| Compound | Symmetry | Theory | Remark | Energy of mixing from GaMoO4F and GaWO4F in the P4/nmm structure [meV/atom] |
|---|---|---|---|---|
| Ga2MoWO8F2 | P-4m2, #115 | AM05 | doubtful: it includes the strain energy of another functional's geometry | 0.089 |